{"compound": "WTaS4", "space_group": "P-6m2", "method": "optB86b-vdW", "remark": "doubtful", "near-Fermi-level density of states (DOS, window half-width ≈ 0.4 eV) [states/eV per atom]": 0.334}
{"compound": "CdBr2", "system": "Ga substituting for Cd in a sheet, 1 in 12", "method": "hybrid DFT (HSE06)", "conduction band minimum below the vacuum level [eV]": 4.79}
{"compound": "MoHfN2", "space_group": "P-6m2", "system": "O substitutional on N (O_N), 1 in 18", "method": "WC", "near-Fermi-level density of states (DOS, window half-width ≈ 0.4 eV) [states/eV per atom]": 0.316}
{"compound": "ordered Sn0.25Ge0.75", "space_group": "P3m1", "system": "neutral missing Ge atom (V_Ge) (site 5 of 6), 32-atom cell, Ge-rich", "method": "DFT (r2SCAN)", "remark": "doubtful: a label or description may not fit the structure that was computed", "formation enthalpy [eV]": 2.11}
{"compound": "In2SeS", "space_group": "Pmn21", "method": "DFT-PBE", "B_0 [GPa]": 18}
{"compound": "Al8C4S3O", "space_group": "R3m", "method": "DFT-PBEsol", "effective mass of electrons [m_e]": 0.32}
{"compound": "chalcopyrite GaAgS2 (110)", "system": "4.0 Å film", "method": "AM05", "ionisation energy [eV]": 6.12}
{"compound": "Pt4Ir (001)", "space_group": "I4/m", "system": "3.9 Å film", "method": "DFT-PBEsol", "near-Fermi-level density of states (DOS, window half-width ≈ 0.2 eV) [states/eV per atom]": 1.552}
{"compound": "Sc2YN3", "space_group": "C2/m", "system": "S substitutional on N (S_N) (site 2 of 2), 1 in 15", "method": "DFT-PBEsol", "cell parameter a [angstrom]": 5.716, "lattice constant b [angstrom]": 9.859, "lattice constant c [angstrom]": 3.288, "avg. dopant–NN distance (6 neighbors) [angstrom]": 2.487, "relative variation of the volume per atom [%]": 2.925}
{"compound": "WO2Br2", "space_group": "Pmma", "system": "ultrathin sheet, 1 layer", "method": "DFT (LDA)", "conduction band minimum below the vacuum level [eV]": 6.42}
{"compound": "wurtzite CdTe (10-10)", "system": "11.9 Å film", "method": "DFT (LDA)", "ionisation energy [eV]": 5.46, "experimental value": "CdTe (F-43m): ionisation energy 5.72 eV"}
{"compound": "BiSbSeTe2", "space_group": "C2/m", "method": "PET-MAD-S 1.6+D3(BJ) (machine-learned potential)", "volume [Å³/atom]": 31.9}
{"compound": "ordered Rb0.75Cs0.25Cl0.75I0.25", "space_group": "Pm-3m", "system": "Se substitutional on I (Se_I), 1 in 4", "method": "DFT-PBE", "cell parameter a [angstrom]": 7.008, "avg. dopant–NN distance (6 neighbors) [angstrom]": 3.434, "relative variation of the volume per atom [%]": -1.361}
{"compound": "HfO2", "space_group": "P42/nmc", "method": "rSCAN", "theoretical bandgap energy [eV]": 5.22, "experimental value": "HfO2 (amorphous): band gap 5.7 eV (electron energy loss spectroscopy)"}
{"compound": "Si3CSn2", "space_group": "Imm2", "method": "vdW-DF-cx", "near-Fermi-level density of states (DOS, window half-width ≈ 0.2 eV) [states/eV per atom]": 0.130}
{"compound": "3R-WS2", "system": "ultrathin sheet, 2 layers", "method": "GLLB-SC", "harmonic mean of the directional hole effective masses [m_e]": 1.005}